formula; symmetry; theory; formation energy [eV atom⁻¹]
tetragonal AlNi2Hf2Sb; I-42d; DFT (r2SCAN); -0.71
cubic Ge3P4; P-43m; MACE-MPA-0 (machine-learned potential); 0.04